With PBEsol, we obtain for amorphous solid Ir50Ta50 (amorphized by a melt-quench cycle) (remark: a learned potential made the glass) a typical distance from Ir to the nearest Ir of 2.68 Å, a typical distance from Ir to the nearest Ta of 2.57 Å and a typical distance from Ta to the nearest Ta of 2.88 Å.